Computed values

a-Si0.68P0.15Li0.09Zr0.08O1.94 | r²SCAN+rVV10 (remark: a learned potential made the glass) | density: 2.508 g cm⁻³ | modulus of elasticity in tension: 65.598 GPa | mean coordination of the cations: 4.099 | mean bond distance: 1.685 Å | formation energy: -2.886 eV per atom
a-Si0.56B0.44O1.78 | r²SCAN+rVV10 (remark: a learned potential made the glass) | density: 2.056 g cm⁻³ | modulus of elasticity in tension: 41.872 GPa | mean coordination of the cations: 3.560 | mean bond distance: 1.524 Å | formation energy: -2.789 eV per atom
a-GaInZnOx (Ga:In:Zn = 55:23:22) | r²SCAN+rVV10 (remark: a learned potential made the glass) | density: 5.71 g cm⁻³
a-Al0.31Si0.16Te0.53O1.85 | r²SCAN+rVV10 (remark: a learned potential made the glass) | density: 4.335 g cm⁻³ | modulus of elasticity in tension: 54.632 GPa | mean coordination of the cations: 3.990 | mean bond distance: 1.830 Å | formation energy: -1.967 eV per atom
a-Y0.54Hf0.46O1.73 | r²SCAN+rVV10 (remark: a learned potential made the glass) | density: 7.08 g cm⁻³
a-Al0.59Y0.22Ta0.19O1.69 | r²SCAN+rVV10 (remark: a learned potential made the glass) | density: 4.890 g cm⁻³ | modulus of elasticity in tension: 124.765 GPa | mean coordination of the cations: 5.266 | mean bond distance: 1.987 Å | formation energy: -3.323 eV per atom
amorphous Zr79Sr13Sc8 oxide | r²SCAN+rVV10 (remark: a learned potential made the glass) | density: 5.179 g cm⁻³ | modulus of elasticity in tension: 121.319 GPa | mean coordination of the cations: 6.509 | mean bond distance: 2.199 Å | formation energy: -3.644 eV per atom
a-Se0.67Ge0.26Si0.07 | a learned potential | density: 3.750 g cm⁻³ | atomic number density: 30.617 atoms/nm³ | ⟨r⟩: 2.663
a-Ti0.66W0.22Nb0.12O2.28 | r²SCAN+rVV10 (remark: a learned potential made the glass) | density: 4.71 g cm⁻³
a-Ti0.75Nb0.2Ge0.05O2.1 | r²SCAN+rVV10 (remark: a learned potential made the glass) | density: 4.005 g cm⁻³ | modulus of elasticity in tension: 108.186 GPa | mean coordination of the cations: 5.479 | mean bond distance: 1.935 Å | formation energy: -3.106 eV per atom
a-Ta0.61Si0.08Te0.31O2.3 | r²SCAN+rVV10 (remark: a learned potential made the glass) | density: 6.425 g cm⁻³ | modulus of elasticity in tension: 73.770 GPa | mean coordination of the cations: 5.062 | mean bond distance: 1.936 Å | formation energy: -2.472 eV per atom
a-Si0.94Ca0.06Ox | r²SCAN+rVV10 (remark: a learned potential made the glass) | density: 2.353 g cm⁻³ | modulus of elasticity in tension: 69.956 GPa | mean coordination of the cations: 4.083 | mean bond distance: 1.682 Å | formation energy: -2.988 eV per atom